Relaxed structures from a DFT study of these cases:
- an N dangling bond (backed by two Si) with Se in place of the N near the interface of Si3N4 on the polar faces of Al0.25Ga0.75N
- an N dangling bond (backed by two Si) near the interface of Si3N4 on the polar faces of Al0.25Ga0.75N

They can include metastable forms and reference structures, such as a clean host or a free molecule. Learned potentials proposed many of the starting structures, and made any amorphous part.

A periodic cell (Al20Ga55H20N145SeSi50, charge +1, net moment 1 μB), relaxed in r2SCAN:
291
Lattice="11.4786 0 0 -0.4415 11.4701 0 -0.3003 -0.2072 23.7841" pbc="T T T"
N 10.258 1.232 0.497
N 0.059 6.64 0.527
N 9.194 4.405 0.68
N 3.861 2.706 0.832
N 6.117 5.02 0.753
N 2.148 8.896 0.833
N 10.592 9.693 0.821
N 4.31 11.063 0.774
N 1.672 0.419 0.936
N 7.038 1.969 0.906
N 0.807 3.549 0.851
N 3.135 5.812 0.931
N 8.34 7.36 0.927
N 5.278 8.045 0.904
N 7.536 10.442 1.007
Ga 8.843 2.518 1.268
Ga 10.168 7.863 1.337
Ga 6.537 0.204 1.422
Al 0.473 1.701 1.369
Ga 5.669 3.227 1.403
Ga 10.983 4.888 1.399
Al 4.793 6.278 1.442
Ga 1.815 7.046 1.368
Al 0.875 10.191 1.418
Al 9.315 10.989 1.362
Ga 3.389 0.89 1.454
Ga 2.622 4.112 1.47
Ga 7.859 5.573 1.45
Ga 7.028 8.635 1.514
Ga 3.922 9.309 1.505
N 8.814 2.515 3.248
N 0.393 1.764 3.274
N 5.693 3.314 3.344
N 10.987 4.849 3.308
N 10.131 7.85 3.291
N 0.89 10.082 3.323
N 9.267 10.947 3.255
N 6.55 0.203 3.354
N 3.517 0.955 3.389
N 2.61 4.061 3.408
N 7.847 5.548 3.367
N 4.852 6.329 3.363
N 1.759 7.112 3.362
N 6.975 8.625 3.427
N 3.92 9.318 3.421
Ga 1.71 0.446 3.937
Ga 7.022 2.007 3.942
Al 3.069 5.836 3.931
Ga 10.582 9.648 3.946
Ga 10.136 1.249 3.959
Ga 3.924 2.753 3.998
Ga 0.834 3.529 3.973
Ga 9.226 4.297 3.957
Al 6.112 5.061 3.975
Ga -0.009 6.613 3.995
Ga 8.355 7.351 3.971
Al 5.246 8.08 4.009
Al 2.159 8.854 4
Ga 7.487 10.432 3.974
Ga 4.363 11.139 4.041
N 3.016 5.848 5.849
N 1.711 0.462 5.898
N 10.116 1.234 5.899
N 7.005 1.956 5.897
N 3.915 2.752 5.93
N 0.794 3.548 5.921
N 9.269 4.3 5.898
N 6.122 5.04 5.853
N -0.014 6.56 5.94
N 8.352 7.363 5.904
N 5.212 8.13 5.885
N 2.18 8.853 5.896
N 10.556 9.653 5.887
N 7.44 10.459 5.917
N 4.388 11.129 5.983
Al 6.564 0.212 6.538
Ga 8.778 2.502 6.521
Ga 5.687 3.26 6.541
Ga 2.587 4.056 6.529
Al 10.999 4.804 6.527
Ga 7.889 5.56 6.498
Ga 4.791 6.322 6.52
Al 1.736 7.097 6.497
Ga 10.128 7.874 6.536
Ga 6.993 8.644 6.507
Al 3.91 9.363 6.525
Ga 9.229 10.918 6.548
Ga 3.471 0.965 6.57
Ga 0.405 1.743 6.569
Ga 0.85 10.146 6.561
N 6.546 0.216 8.435
N 10.999 4.791 8.418
N 7.835 5.554 8.429
N 1.733 7.097 8.382
N 6.953 8.627 8.445
N 3.93 9.329 8.41
N 3.432 1.002 8.526
N 0.427 1.701 8.534
N 8.765 2.502 8.456
N 5.641 3.283 8.491
N 2.62 4.007 8.484
N 4.836 6.316 8.473
N 10.114 7.912 8.473
N 0.856 10.194 8.527
N 9.221 10.916 8.493
Ga 9.207 4.313 9.033
Ga -0.033 6.604 9.03
Ga 8.322 7.361 9.017
Al 5.229 8.091 9.03
Ga 10.095 1.236 9.117
Ga 6.989 1.997 9.098
Al 3.906 2.758 9.106
Ga 0.848 3.519 9.138
Al 6.115 5.033 9.051
Ga 3.028 5.816 9.091
Ga 2.162 8.858 9.117
Ga 7.437 10.408 9.087
Ga 4.317 11.133 9.066
Al 1.727 0.455 9.176
Ga 10.566 9.694 9.194
N 6.128 5.002 10.941
N -0.021 6.643 10.95
N 8.341 7.382 10.922
N 5.208 8.088 10.914
N 3.903 2.766 11.003
N 9.192 4.312 10.953
N 2.962 5.842 11.034
N 7.432 10.409 11.044
N 4.261 11.049 11.003
N 1.693 0.458 11.103
N 10.069 1.296 11.058
N 7.038 1.978 11.065
N 0.814 3.496 11.132
N 2.177 8.807 11.081
N 10.557 9.757 11.209
Ga 10.963 4.868 11.529
Ga 6.465 0.163 11.587
Al 8.784 2.578 11.583
Ga 5.671 3.232 11.633
Ga 7.858 5.621 11.58
Ga 4.781 6.271 11.552
Ga 10.094 7.903 11.602
Ga 6.979 8.596 11.563
Al 3.925 9.268 11.607
Ga 3.484 0.971 11.707
Al 0.351 1.708 11.659
Al 1.665 7.07 11.674
Ga 2.598 4.058 11.778
Ga 9.127 11.026 11.761
Ga 0.939 10.118 11.869
H 0.222 1.505 13.234
H 3.776 1.142 13.297
N 6.073 -0.017 13.412
N 8.924 2.945 13.39
N 4.988 6.106 13.449
N 6.959 8.282 13.449
N 10.776 5.204 13.453
N 8.058 5.772 13.495
N 1.376 7.153 13.543
N 9.974 7.823 13.495
N 4.037 8.693 13.553
N 5.556 3.14 13.716
N 2.931 4.27 13.652
N 8.997 -0.003 13.805
N 1.547 9.836 13.815
H -0.035 4.537 13.874
Si 9.129 4.567 13.933
H 4.245 9.627 13.947
H 6.526 3.383 13.952
Si 8.376 7.416 14.001
Si 5.467 7.615 14.036
Si -0.232 6.845 14.11
Si 4.537 4.649 14.2
H 0.411 2.643 14.287
Si 2.359 8.348 14.306
Si 5.552 1.322 14.417
H 9.294 10.973 14.36
Si 6.931 11.179 14.482
Si 8.802 1.721 14.568
N 0.522 3.38 14.997
N 7.217 1.379 15.135
Si 2.144 3.888 15.108
Si 0.852 10.6 15.106
N 1.482 0.801 15.383
N 10.627 10.645 15.539
N 9.18 4.326 15.602
N 3.337 2.725 15.7
N 5.66 7.649 15.75
N 8.438 7.856 15.71
N 4.616 0.439 15.757
N 10.055 1.836 15.78
N 6.559 10.173 15.788
N 4.688 4.82 15.933
N -0.404 6.8 15.865
Si 10.59 3.456 16.023
N 2.773 8.049 15.997
Si -0.143 0.805 16.14
Si 2.988 1.165 16.137
H 9.031 5.126 16.201
N 1.922 5.244 16.239
Si 7.006 8.585 16.286
Si 9.779 7.587 16.741
Si 4.336 7.92 16.735
N 1.24 10.016 16.746
Si 4.515 3.327 16.821
Si 5.231 10.848 16.766
H 6.382 2.024 16.898
Si 3.419 5.376 17.032
Si 0.474 5.754 16.997
Si -0.406 10.195 17.156
Si 2.473 9.164 17.433
N 4.213 9.562 17.39
N 11.053 4.207 17.465
N 5.659 2.33 17.557
H 6.791 6.018 17.631
N 2.567 1.34 17.79
N 10.246 8.922 17.803
N -0.189 0.307 17.874
N 9.377 6.434 17.933
N 4.021 6.685 17.929
N 6.81 0.092 18.046
N 3.48 3.993 18.049
N 7.047 8.751 18.006
H 1.991 0.613 18.186
N 0.568 6.756 18.436
H 8.735 2.139 18.499
Si 7.9 5.966 18.596
Si 2.648 2.725 18.783
Si 7.315 10.336 18.769
Si 10.046 3.886 18.899
Si 5.873 1.258 18.992
N 9.619 2.206 19.001
N 8.333 4.414 19.164
Si 10.534 6.518 19.224
N 2.061 8.863 19.173
Si 10.329 0.684 19.288
N 8.916 10.678 19.406
Si 6.432 8.066 19.528
Si 10.043 9.295 19.498
Si 4.22 6.242 19.643
N 4.935 -0.101 19.826
N 1.278 3.042 19.816
Si 1.573 7.279 19.774
N 10.903 4.982 19.934
N 3.773 2.29 19.992
N 5.388 4.902 20.015
N 2.523 5.858 20.1
N 7.445 6.81 20.059
N 4.822 7.872 20.099
N 6.353 2.497 20.171
N 9.835 7.77 20.182
N 6.553 9.673 20.177
Si 7.089 4.046 20.265
N 2.1 0.326 20.36
Si 1.109 4.672 20.447
N -0.101 9.903 20.446
Si 1.635 10.072 20.41
Si 3.738 0.725 20.648
Si 4.869 3.365 20.592
Si 4.639 9.647 20.621
Si 1.126 1.627 20.904
N 10.985 0.977 21.016
H -0.451 10.712 20.974
Si 8.636 7.279 21.299
H 0.126 8.25 21.347
N 0.674 7.391 21.388
N 3.011 9.84 21.517
Si 7.002 9.768 21.829
Se 7.82 0.671 21.992
N 7.37 4.299 22.015
N 0.826 4.88 22.171
N 9.552 6.017 22.21
N 8.034 8.54 22.244
N 4.058 0.893 22.333
N 4.539 3.611 22.27
N 5.339 9.901 22.28
Si 9.93 1.415 22.421
N 1.696 2.319 22.392
N 10.214 3.132 22.418
H 5.487 6.126 22.38
Si -0.153 6.261 22.486
Si 8.981 4.419 22.688
Si 5.784 4.738 22.779
Si 3.941 10.751 22.803
Si 3.443 2.389 22.893
Si 0.456 3.419 22.915
H 1.919 8.668 23.595
H 10.271 9.481 23.582
H 7.978 7.326 23.697
H 4.99 7.915 23.668
H 7.227 10.263 23.781

A periodic cell (Al20Ga55H20N145SeSi50, charge +2), relaxed in HSE06:
291
Lattice="11.4786 0 0 -0.4415 11.4701 0 -0.3003 -0.2072 23.7841" pbc="T T T"
N 10.299 1.238 0.504
N 0.081 6.639 0.521
N 7.237 1.831 0.605
N 9.214 4.401 0.686
N 6.157 4.99 0.73
N 3.913 2.682 0.819
N 2.18 8.884 0.836
N 10.631 9.686 0.829
N 4.336 11.049 0.761
N 1.714 0.406 0.937
N 0.847 3.555 0.86
N 3.167 5.799 0.927
N 8.382 7.338 0.942
N 5.314 8.021 0.913
N 7.6 10.391 0.968
Ga 8.931 2.526 1.322
Ga 5.745 3.179 1.318
Ga 6.598 0.139 1.383
Al 0.528 1.696 1.368
Ga 11.016 4.891 1.403
Al 4.822 6.253 1.449
Ga 1.846 7.033 1.367
Ga 10.204 7.857 1.355
Al 0.913 10.184 1.435
Al 9.361 10.976 1.38
Ga 3.427 0.876 1.465
Ga 2.669 4.101 1.478
Ga 7.885 5.561 1.462
Ga 7.067 8.601 1.526
Ga 3.953 9.286 1.508
N 6.591 0.194 3.302
N 0.427 1.755 3.27
N 8.844 2.504 3.252
N 5.759 3.27 3.262
N 11.016 4.84 3.308
N 10.16 7.841 3.301
N 0.922 10.072 3.331
N 9.298 10.94 3.259
N 3.554 0.941 3.388
N 2.652 4.045 3.406
N 7.879 5.536 3.37
N 4.886 6.305 3.36
N 1.788 7.098 3.357
N 7.005 8.613 3.429
N 3.954 9.304 3.418
Ga 1.745 0.437 3.943
Ga 7.058 1.982 3.945
Al 3.098 5.824 3.936
Ga 10.176 1.237 3.967
Ga 3.973 2.738 3.98
Ga 0.868 3.521 3.974
Ga 9.259 4.292 3.97
Al 6.147 5.03 3.959
Ga 0.022 6.603 4.004
Ga 8.384 7.339 3.984
Al 5.276 8.061 4.012
Al 2.191 8.839 4.004
Ga 10.615 9.636 3.957
Ga 7.517 10.42 3.974
Ga 4.403 11.124 4.031
N 6.144 5.017 5.837
N 3.039 5.838 5.847
N 1.737 0.455 5.897
N 10.141 1.225 5.898
N 7.029 1.942 5.887
N 3.947 2.743 5.91
N 0.819 3.539 5.917
N 9.291 4.289 5.901
N 0.008 6.552 5.941
N 8.372 7.352 5.909
N 5.236 8.115 5.883
N 2.203 8.843 5.895
N 10.577 9.645 5.891
N 7.462 10.45 5.909
N 4.418 11.119 5.969
Al 6.587 0.2 6.543
Ga 8.802 2.491 6.526
Ga 5.709 3.246 6.544
Ga 2.614 4.044 6.524
Al 11.023 4.795 6.532
Ga 7.906 5.549 6.499
Ga 4.815 6.307 6.514
Al 1.759 7.087 6.501
Ga 10.149 7.865 6.544
Ga 7.012 8.636 6.51
Al 3.935 9.351 6.522
Ga 3.499 0.957 6.564
Ga 0.429 1.735 6.573
Ga 0.874 10.138 6.563
Ga 9.25 10.911 6.553
N 6.56 0.211 8.434
N 11.012 4.785 8.419
N 7.847 5.547 8.427
N 1.746 7.091 8.383
N 6.966 8.623 8.445
N 3.944 9.324 8.406
N 3.449 0.997 8.517
N 0.439 1.697 8.531
N 8.777 2.496 8.455
N 5.656 3.276 8.487
N 2.635 4 8.476
N 4.85 6.308 8.466
N 10.125 7.906 8.476
N 0.869 10.188 8.525
N 9.232 10.912 8.495
Ga 9.218 4.306 9.034
Ga -0.021 6.599 9.032
Ga 8.331 7.355 9.019
Al 5.241 8.084 9.028
Ga 10.108 1.232 9.117
Ga 7.001 1.992 9.102
Al 3.918 2.753 9.105
Ga 0.863 3.514 9.135
Al 6.126 5.028 9.053
Ga 3.041 5.81 9.089
Ga 2.174 8.852 9.114
Ga 7.447 10.403 9.091
Ga 4.331 11.127 9.064
Al 1.74 0.451 9.172
Ga 10.578 9.69 9.196
N 6.129 4.998 10.942
N 8.34 7.382 10.924
N 5.21 8.082 10.914
N 3.907 2.764 11.002
N 9.196 4.31 10.954
N 2.964 5.84 11.032
N -0.021 6.641 10.952
N 7.433 10.408 11.049
N 4.267 11.045 10.999
N 1.698 0.455 11.095
N 10.072 1.295 11.057
N 7.041 1.976 11.066
N 0.819 3.497 11.125
N 2.176 8.807 11.079
N 10.558 9.756 11.209
Ga 10.966 4.866 11.53
Ga 6.467 0.162 11.592
Al 0.358 1.709 11.649
Al 8.787 2.577 11.584
Ga 5.673 3.23 11.631
Ga 7.86 5.619 11.577
Ga 4.782 6.267 11.552
Ga 10.093 7.902 11.603
Ga 6.978 8.594 11.565
Al 3.924 9.262 11.598
Ga 3.487 0.968 11.697
Al 1.665 7.07 11.674
Ga 2.599 4.057 11.773
Ga 9.129 11.027 11.757
Ga 0.938 10.12 11.863
H 0.236 1.506 13.227
H 3.764 1.144 13.296
N 6.062 0.002 13.418
N 8.917 2.95 13.392
N 10.771 5.208 13.455
N 8.051 5.774 13.492
N 4.982 6.099 13.452
N 1.36 7.164 13.543
N 9.957 7.825 13.496
N 6.943 8.28 13.454
N 4.021 8.691 13.552
N 5.537 3.14 13.726
N 2.914 4.276 13.654
N 8.979 0.017 13.817
N 1.525 9.846 13.821
H -0.046 4.544 13.881
Si 9.125 4.573 13.926
H 4.237 9.624 13.937
H 6.503 3.386 13.966
Si 8.361 7.414 13.999
Si 5.451 7.612 14.032
Si -0.248 6.851 14.107
Si 4.516 4.648 14.203
H 0.399 2.646 14.3
Si 2.341 8.361 14.301
Si 5.538 1.338 14.42
H 9.272 10.994 14.372
Si 6.914 11.201 14.489
Si 8.786 1.734 14.574
N 0.508 3.384 15.005
N 7.2 1.393 15.146
Si 2.126 3.902 15.11
Si 0.829 10.608 15.112
N 1.459 0.807 15.399
N 10.605 10.66 15.55
N 9.17 4.336 15.596
N 3.31 2.738 15.707
N 5.639 7.659 15.749
N 8.416 7.863 15.713
N 4.596 0.458 15.759
N 10.038 1.851 15.792
N 6.538 10.189 15.793
N 4.656 4.827 15.94
N -0.427 6.813 15.866
Si 10.575 3.469 16.02
N 2.752 8.064 15.998
Si -0.162 0.818 16.147
Si 2.966 1.177 16.142
H 9.021 5.139 16.189
N 1.893 5.256 16.243
Si 6.983 8.599 16.273
Si 9.759 7.601 16.738
Si 4.314 7.932 16.728
Si 4.478 3.338 16.825
N 1.21 10.025 16.752
Si 5.203 10.859 16.758
H 6.339 2.027 16.903
Si 3.388 5.386 17.03
Si 0.443 5.768 16.996
Si -0.433 10.209 17.163
Si 2.451 9.174 17.422
N 4.189 9.57 17.39
N 11.029 4.226 17.467
N 5.616 2.335 17.561
H 6.769 6.048 17.622
N 2.534 1.351 17.795
N 10.208 8.94 17.807
N -0.224 0.315 17.89
N 9.364 6.453 17.938
N 3.999 6.695 17.924
N 7.019 8.774 18.004
N 6.756 0.1 18.057
N 3.452 4.008 18.062
H 1.925 0.64 18.169
N 0.545 6.775 18.435
H 8.743 2.164 18.454
Si 7.884 5.984 18.582
Si 2.624 2.731 18.79
Si 7.275 10.356 18.768
Si 10.028 3.91 18.894
Si 5.813 1.27 18.983
N 9.592 2.229 19.011
N 8.316 4.435 19.151
Si 10.517 6.54 19.228
N 2.038 8.884 19.171
Si 10.288 0.701 19.297
N 8.861 10.705 19.429
Si 6.397 8.075 19.496
Si 9.991 9.318 19.491
Si 4.193 6.236 19.624
N 4.875 -0.117 19.821
N 1.263 3.051 19.838
Si 1.555 7.294 19.763
N 10.886 5 19.938
N 3.782 2.276 19.971
N 5.376 4.896 20.02
N 7.414 6.823 20.046
N 2.502 5.873 20.091
N 4.794 7.88 20.086
N 6.362 2.489 20.165
Si 7.077 4.065 20.25
N 9.799 7.793 20.19
N 6.509 9.69 20.183
N 2.034 0.346 20.372
Si 1.094 4.692 20.443
N -0.156 9.928 20.438
Si 1.572 10.088 20.395
Si 3.682 0.718 20.642
Si 4.87 3.353 20.587
Si 4.541 9.653 20.572
Si 1.064 1.645 20.928
H -0.507 10.725 20.979
N 10.889 0.998 21.068
Si 8.611 7.255 21.282
H 0.082 8.252 21.311
N 0.646 7.406 21.363
N 2.944 9.852 21.505
Si 6.808 9.547 21.832
N 7.375 4.35 21.993
N 0.842 4.909 22.167
N 9.549 6.041 22.215
N 4.031 0.881 22.323
N 4.556 3.588 22.266
N 7.947 8.477 22.268
N 5.238 9.854 22.275
N 1.692 2.331 22.4
N 10.247 3.193 22.449
H 5.44 6.131 22.385
Se 7.459 1.207 22.503
Si 9.875 1.511 22.506
Si -0.15 6.276 22.48
Si 8.987 4.447 22.696
Si 5.785 4.747 22.754
Si 3.865 10.737 22.799
Si 3.438 2.383 22.884
Si 0.483 3.455 22.929
H 1.935 8.662 23.599
H 10.341 9.489 23.593
H 8.017 7.285 23.715
H 5.01 7.873 23.678
H 7.386 10.154 23.745

A periodic cell (Al20Ga55H20N145SeSi50, charge +1, net moment 1 μB), relaxed in HSE06:
291
Lattice="11.4786 0 0 -0.4415 11.4701 0 -0.3003 -0.2072 23.7841" pbc="T T T"
H 7.552 10.468 0.003
N 10.267 1.238 0.5
N 0.059 6.644 0.52
N 9.197 4.409 0.677
N 6.119 5.024 0.75
N 3.862 2.709 0.828
N 0.81 3.553 0.848
N 2.149 8.901 0.842
N 10.596 9.698 0.833
N 4.315 11.063 0.767
N 7.042 1.975 0.937
N 3.136 5.816 0.95
N 8.345 7.365 0.926
N 5.282 8.05 0.911
N 1.677 0.421 0.952
N 7.543 10.44 1.012
Ga 8.867 2.524 1.266
Ga 10.171 7.868 1.34
Ga 6.54 0.189 1.422
Al 0.479 1.704 1.373
Ga 5.657 3.245 1.408
Ga 10.988 4.893 1.393
Ga 7.86 5.579 1.447
Al 4.795 6.283 1.447
Ga 1.813 7.052 1.369
Al 0.877 10.196 1.433
Al 9.321 10.994 1.371
Ga 3.396 0.892 1.453
Ga 2.621 4.113 1.47
Ga 7.033 8.634 1.521
Ga 3.923 9.311 1.508
N 8.816 2.517 3.244
N 0.395 1.769 3.278
N 5.696 3.317 3.344
N 10.989 4.852 3.304
N 10.133 7.851 3.295
N 0.893 10.084 3.334
N 9.27 10.95 3.262
N 6.553 0.206 3.353
N 3.524 0.958 3.389
N 2.612 4.062 3.409
N 7.851 5.551 3.365
N 4.857 6.332 3.366
N 1.759 7.115 3.364
N 6.979 8.627 3.432
N 3.924 9.322 3.424
Ga 1.716 0.451 3.935
Ga 7.025 2.009 3.943
Al 3.071 5.839 3.928
Ga 10.139 1.252 3.96
Ga 3.926 2.756 4.001
Ga 0.835 3.535 3.973
Ga 9.229 4.3 3.956
Al 6.117 5.064 3.977
Ga -0.007 6.614 3.997
Ga 8.357 7.352 3.976
Al 5.249 8.083 4.013
Al 2.164 8.854 4.004
Ga 10.584 9.648 3.95
Ga 7.488 10.435 3.978
Ga 4.367 11.141 4.044
N 3.019 5.848 5.848
N 1.715 0.464 5.897
N 10.119 1.235 5.899
N 7.008 1.958 5.897
N 3.918 2.753 5.931
N 0.796 3.55 5.92
N 9.271 4.301 5.897
N 6.126 5.041 5.855
N -0.013 6.561 5.941
N 8.354 7.364 5.908
N 5.216 8.131 5.888
N 2.183 8.854 5.899
N 10.558 9.654 5.891
N 7.443 10.46 5.919
N 4.391 11.131 5.984
Al 6.567 0.212 6.541
Ga 8.782 2.502 6.522
Ga 5.688 3.261 6.542
Ga 2.589 4.057 6.528
Al 11.002 4.805 6.528
Ga 7.892 5.561 6.499
Ga 4.794 6.323 6.518
Al 1.74 7.096 6.497
Ga 10.131 7.875 6.54
Ga 6.995 8.646 6.51
Al 3.915 9.363 6.526
Ga 3.474 0.966 6.572
Ga 0.407 1.744 6.568
Ga 0.853 10.148 6.56
Ga 9.232 10.92 6.55
N 6.549 0.217 8.437
N 11.001 4.791 8.419
N 7.838 5.554 8.43
N 1.736 7.096 8.382
N 6.956 8.627 8.448
N 3.934 9.329 8.412
N 3.436 1.002 8.526
N 0.428 1.702 8.531
N 8.767 2.502 8.456
N 5.644 3.283 8.491
N 2.622 4.008 8.482
N 4.838 6.315 8.472
N 10.115 7.911 8.476
N 0.858 10.193 8.525
N 9.222 10.916 8.495
Ga 9.208 4.311 9.033
Ga -0.03 6.603 9.029
Ga 8.323 7.36 9.019
Al 5.232 8.09 9.031
Ga 10.098 1.236 9.115
Ga 6.991 1.998 9.098
Al 3.908 2.759 9.106
Ga 0.853 3.518 9.135
Al 6.117 5.034 9.053
Ga 3.031 5.816 9.092
Ga 2.164 8.857 9.113
Ga 7.438 10.408 9.09
Ga 4.321 11.132 9.066
Al 1.729 0.455 9.173
Ga 10.569 9.694 9.195
N 6.129 4.999 10.942
N -0.02 6.641 10.949
N 8.342 7.381 10.924
N 5.211 8.083 10.915
N 3.905 2.765 11.002
N 9.196 4.311 10.954
N 2.964 5.841 11.035
N 7.433 10.409 11.049
N 4.266 11.045 11.002
N 1.693 0.454 11.094
N 10.07 1.294 11.055
N 7.04 1.978 11.064
N 0.819 3.497 11.127
N 2.177 8.806 11.077
N 10.557 9.755 11.21
Ga 10.967 4.865 11.528
Ga 6.467 0.164 11.592
Al 0.355 1.708 11.649
Al 8.787 2.577 11.581
Ga 5.671 3.228 11.63
Ga 7.86 5.618 11.58
Ga 4.782 6.268 11.554
Ga 10.096 7.9 11.603
Ga 6.981 8.594 11.565
Al 3.926 9.263 11.601
Ga 3.482 0.967 11.703
Al 1.666 7.071 11.674
Ga 2.601 4.057 11.778
Ga 9.13 11.027 11.758
Ga 0.94 10.118 11.866
H 0.234 1.503 13.226
H 3.739 1.129 13.292
N 6.08 0.006 13.42
N 8.929 2.943 13.387
N 10.783 5.199 13.453
N 8.064 5.766 13.493
N 4.995 6.095 13.451
N 1.373 7.157 13.543
N 9.972 7.814 13.494
N 6.959 8.272 13.45
N 4.037 8.685 13.551
N 5.556 3.132 13.726
N 2.933 4.272 13.655
N 9.001 0.005 13.811
N 1.548 9.836 13.814
H -0.032 4.534 13.878
Si 9.139 4.564 13.927
H 4.249 9.616 13.942
H 6.524 3.382 13.955
Si 8.376 7.407 14.001
Si 5.468 7.607 14.035
Si -0.233 6.84 14.108
Si 4.534 4.643 14.207
H 0.425 2.641 14.3
Si 2.359 8.35 14.304
Si 5.574 1.337 14.436
H 9.296 10.984 14.366
Si 6.935 11.19 14.488
Si 8.814 1.725 14.57
N 0.532 3.382 15.004
N 7.231 1.384 15.147
Si 2.151 3.896 15.115
Si 0.862 10.602 15.107
N 1.493 0.802 15.387
N 10.638 10.651 15.536
N 9.189 4.321 15.595
N 3.342 2.734 15.703
N 5.661 7.651 15.747
N 8.438 7.852 15.709
N 4.628 0.456 15.76
N 10.071 1.839 15.776
N 6.561 10.177 15.787
N 4.683 4.822 15.939
N -0.408 6.794 15.862
Si 10.597 3.458 16.021
N 2.777 8.052 15.996
Si -0.129 0.807 16.14
Si 2.997 1.173 16.139
H 9.034 5.117 16.196
N 1.92 5.246 16.248
Si 7.007 8.587 16.28
Si 9.78 7.584 16.739
Si 4.34 7.925 16.732
N 1.245 10.018 16.743
Si 4.512 3.331 16.829
Si 5.237 10.855 16.767
H 6.374 2.019 16.906
Si 3.416 5.38 17.036
Si 0.465 5.754 16.998
Si -0.402 10.196 17.152
Si 2.477 9.163 17.427
N 4.213 9.567 17.38
N 11.049 4.215 17.464
N 5.652 2.329 17.563
H 6.792 6.025 17.637
N 2.569 1.352 17.789
N 10.251 8.92 17.793
N -0.183 0.306 17.871
N 9.381 6.433 17.934
N 4.021 6.691 17.928
N 6.802 0.096 18.047
N 7.046 8.756 18.001
N 3.485 4 18.058
H 1.993 0.624 18.183
N 0.566 6.758 18.432
H 8.735 2.149 18.523
Si 7.905 5.971 18.6
Si 2.654 2.729 18.789
Si 7.313 10.34 18.763
Si 10.049 3.894 18.897
Si 5.867 1.263 18.997
N 9.631 2.213 18.995
N 8.336 4.42 19.171
Si 10.535 6.524 19.225
N 2.066 8.863 19.166
Si 10.334 0.686 19.285
N 8.918 10.68 19.392
Si 6.432 8.07 19.522
Si 10.042 9.3 19.484
Si 4.22 6.248 19.639
N 4.937 -0.098 19.826
N 1.284 3.05 19.818
Si 1.572 7.281 19.765
N 10.908 4.988 19.933
N 3.776 2.287 19.996
N 5.387 4.908 20.028
N 2.522 5.865 20.096
N 7.445 6.813 20.058
N 4.823 7.879 20.092
N 6.353 2.506 20.171
N 9.832 7.778 20.177
N 6.552 9.676 20.17
Si 7.085 4.058 20.267
N 2.099 0.33 20.352
Si 1.111 4.681 20.445
N -0.097 9.907 20.427
Si 1.638 10.074 20.397
Si 4.873 3.365 20.593
Si 4.644 9.655 20.613
Si 3.736 0.719 20.65
Si 1.13 1.633 20.899
N 10.99 0.978 21.015
H -0.446 10.713 20.956
Si 8.633 7.287 21.294
H 0.111 8.242 21.318
N 0.664 7.388 21.369
N 3.016 9.855 21.503
Si 7.006 9.777 21.82
Se 7.83 0.657 22.011
N 7.37 4.306 22.016
N 0.825 4.882 22.169
N 9.551 6.022 22.205
N 8.029 8.544 22.239
N 4.053 0.894 22.335
N 4.542 3.609 22.272
N 5.341 9.907 22.268
Si 9.933 1.414 22.417
N 1.696 2.322 22.391
N 10.213 3.132 22.42
H 5.476 6.129 22.38
Si -0.158 6.261 22.475
Si 8.982 4.424 22.685
Si 5.782 4.741 22.772
Si 3.946 10.753 22.793
Si 3.441 2.392 22.888
Si 0.454 3.42 22.911
H 1.913 8.684 23.605
H 10.281 9.494 23.596
H 7.984 7.337 23.698
H 4.996 7.917 23.676
